Computed values

1. α-Al2O3 in R-3c, Cl on O's site next to interstitial H, charge 0, C1 symmetry, atom: the defect's H, with 2 Al as neighbours: DFT-r2SCAN bond angle Al-H-Al 178 degrees